[MACE-MPA-0 (machine-learned potential)] Ti2VSnS4Se4, sheet (remark: doubtful: the cell and its end members may not have kept one structure): mixing energy relative to isostructural TiSnS2Se2 and TiVS2Se2 sheets = 38.43 meV/atom